Simulation summary

| compound | space group | case | functional | remark | result |
|---|---|---|---|---|---|
| ScGaTi2NbSbO12 | Cm, monoclinic | gap: G0W0, wavelength: 193, period: 100, width: 30, height: 150 | Meep, on r2SCAN with the gap of G0W0@r2SCAN | - | wire-grid extinction ratio at 193 nm 38.1 dB; wire-grid transmittance at 193 nm 25 % |
| La3Mg2N4 | R-3m, rhombohedral | - | Meep, on r2SCAN | - | wire-grid extinction ratio at 193 nm 34.3 dB; wire-grid transmittance at 193 nm 27 % |
| V2Te3I4 | P-3m1, trigonal | - | Meep, on r2SCAN+D4 with the gap of HSE06 | - | wire-grid extinction ratio at 193 nm 18.3 dB; wire-grid transmittance at 193 nm 30 % |
| NaNiVO4 | R-3, rhombohedral | - | Meep, on r2SCAN with the gap of HSE06 | - | wire-grid extinction ratio at 193 nm 26.6 dB; wire-grid transmittance at 193 nm 31 % |
| Ca5CuO6 | C2/m | - | Meep, on r2SCAN+U with the gap of HSE06 | - | wire-grid extinction ratio at 193 nm 4.5 dB; wire-grid transmittance at 193 nm 74 % |
| nickel(II) metavanadate | C2/m, monoclinic | - | Meep, on r2SCAN with the gap of HSE06 | - | wire-grid extinction ratio at 193 nm 35.3 dB; wire-grid transmittance at 193 nm 26 % |
| orthorhombic zinc tin nitride | Pna21, orthorhombic | gap: G0W0, wavelength: 193, period: 100, width: 30, height: 150 | Meep, on r2SCAN with the gap of G0W0@r2SCAN | - | wire-grid extinction ratio at 193 nm 35.5 dB; wire-grid transmittance at 193 nm 27 % |
| Pd19Pt2Au6O30 | Immm, orthorhombic | - | Meep, on r2SCAN | - | wire-grid extinction ratio at 193 nm 28.7 dB; wire-grid transmittance at 193 nm 27 % |
| AlTiTaO6 | P42nm | - | Meep, on r2SCAN with the gap of HSE06 | - | wire-grid extinction ratio at 193 nm 30.1 dB; wire-grid transmittance at 193 nm 29 % |
| antimony chloride oxide | P21/c, monoclinic | - | Meep, on r2SCAN+rVV10 with the gap of HSE06 | - | wire-grid extinction ratio at 193 nm 33.6 dB; wire-grid transmittance at 193 nm 26 % |
| columbite manganese(II) niobate | - | gap: HSE06, wavelength: 193, period: 100, width: 30, height: 150 | Meep, on r2SCAN+U with the gap of HSE06 | - | wire-grid extinction ratio at 193 nm 37.3 dB; wire-grid transmittance at 193 nm 22 % |
| CaBi2O4 | Pbam, orthorhombic | - | Meep, on r2SCAN+rVV10 with the gap of HSE06 | - | wire-grid extinction ratio at 193 nm 46.2 dB; wire-grid transmittance at 193 nm 27 % |
| Li2SnSe2Cl2 | R-3m | gap: G0W0, wavelength: 193, period: 100, width: 30, height: 150 | Meep, on r2SCAN with the gap of G0W0@r2SCAN | - | wire-grid extinction ratio at 193 nm 26.6 dB; wire-grid transmittance at 193 nm 28 % |
| AuO | C2/c, monoclinic | - | Meep, on r2SCAN | - | wire-grid extinction ratio at 193 nm 19.5 dB; wire-grid transmittance at 193 nm 28 % |
| Hf3CN | Fddd | - | Meep, on r2SCAN | - | wire-grid extinction ratio at 193 nm 33.1 dB; wire-grid transmittance at 193 nm 27 % |
| Sr4Al2TaNbO12 | P4/mmm | gap: HSE06, wavelength: 193, period: 100, width: 30, height: 150 | an index that was given by hand | with an index that was given by hand | wire-grid extinction ratio at 193 nm 46.7 dB; wire-grid transmittance at 193 nm 27 %; film's refractive index n at 193 nm 2.25; film's extinction coefficient k at 193 nm 1.21 |
| Ni2FeS2 | C2, monoclinic | gap: HSE06, wavelength: 193, period: 100, width: 30, height: 150 | Meep, on r2SCAN | - | wire-grid extinction ratio at 193 nm 31.3 dB; wire-grid transmittance at 193 nm 27 % |
| SrBi2O4 | R-3m, rhombohedral | gap: G0W0, wavelength: 193, period: 100, width: 30, height: 150 | Meep, on r2SCAN with the gap of G0W0@r2SCAN | - | wire-grid extinction ratio at 193 nm 34.4 dB; wire-grid transmittance at 193 nm 29 % |
| tetragonal rutile tin(IV) oxide | - | - | Meep, on r2SCAN with the gap of HSE06 | - | wire-grid extinction ratio at 193 nm 8.7 dB; wire-grid transmittance at 193 nm 59 % |
| Mg2ZnN2 | Ibca | gap: HSE06, wavelength: 193, period: 100, width: 30, height: 150 | an index that was given by hand | with an index that was given by hand | wire-grid extinction ratio at 193 nm 56.5 dB; wire-grid transmittance at 193 nm 28 %; film's refractive index n at 193 nm 2.21; film's extinction coefficient k at 193 nm 1.19 |
| YBiCl6 | R3 | gap: HSE06, wavelength: 193, period: 100, width: 30, height: 150 | Meep, on PBEsol with the gap of HSE06 | - | wire-grid extinction ratio at 193 nm 56.4 dB; wire-grid transmittance at 193 nm 28 % |
| Y2AsBr2 | R-3m, rhombohedral | gap: HSE06, wavelength: 193, period: 100, width: 30, height: 150 | Meep, on r2SCAN | - | wire-grid extinction ratio at 193 nm 40.7 dB; wire-grid transmittance at 193 nm 26 % |
| Hg2In4O2S5Cl2 | Pm, monoclinic | gap: HSE06, wavelength: 193, period: 100, width: 30, height: 150 | an index that was given by hand | with an index that was given by hand | wire-grid extinction ratio at 193 nm 49.6 dB; wire-grid transmittance at 193 nm 28 %; film's refractive index n at 193 nm 2.19; film's extinction coefficient k at 193 nm 1.14 |
| LaIrSb3 | Pbcm, orthorhombic | gap: HSE06, wavelength: 193, period: 100, width: 30, height: 150 | Meep, on r2SCAN | - | wire-grid extinction ratio at 193 nm 19.3 dB; wire-grid transmittance at 193 nm 31 % |
| In5SnSb3Te | P1, triclinic | - | Meep, on r2SCAN+rVV10 with the gap of HSE06 | - | wire-grid extinction ratio at 193 nm 10.6 dB; wire-grid transmittance at 193 nm 28 % |
| Ge4SiO4Te2S4 | I-4, tetragonal | gap: HSE06, wavelength: 193, period: 100, width: 30, height: 150 | Meep, on r2SCAN with the gap of HSE06 | - | wire-grid extinction ratio at 193 nm 27.8 dB; wire-grid transmittance at 193 nm 32 % |
| wolframite-type gallium orthotantalate | - | - | Meep, on r2SCAN with the gap of HSE06 | - | wire-grid extinction ratio at 193 nm 21.7 dB; wire-grid transmittance at 193 nm 10 % |
| MgAu2O4 | I41, tetragonal | - | Meep, on r2SCAN with the gap of HSE06 | - | wire-grid extinction ratio at 193 nm 31.5 dB; wire-grid transmittance at 193 nm 28 % |
| Nd4Cd15S21 | Cm, monoclinic | - | Meep, on r2SCAN with the gap of HSE06 | - | wire-grid extinction ratio at 193 nm 36.5 dB; wire-grid transmittance at 193 nm 25 % |
| SrMg3SiN4 | P42/m, tetragonal | gap: HSE06, wavelength: 193, period: 100, width: 30, height: 150 | Meep, on r2SCAN with the gap of HSE06 | - | wire-grid extinction ratio at 193 nm 36.9 dB; wire-grid transmittance at 193 nm 28 % |
| Ni2Ir3TaO12 | Cmmm, orthorhombic | gap: HSE06, wavelength: 193, period: 100, width: 30, height: 150 | Meep, on r2SCAN | - | wire-grid extinction ratio at 193 nm 28.8 dB; wire-grid transmittance at 193 nm 28 % |
| Cu2Ta4O11 | C2/c | - | Meep, on r2SCAN+U with the gap of HSE06 | - | wire-grid extinction ratio at 193 nm 39.3 dB; wire-grid transmittance at 193 nm 26 % |